Computed values

Calculations on lithiophilite (LMP) (+1.2% biaxial strain in the (001) plane) with PET-OMat-S (machine-learned potential) yield an energy relative to the unstrained cell of 1.736 meV/atom and a mean in-plane stress, positive in tension of 2.038 GPa.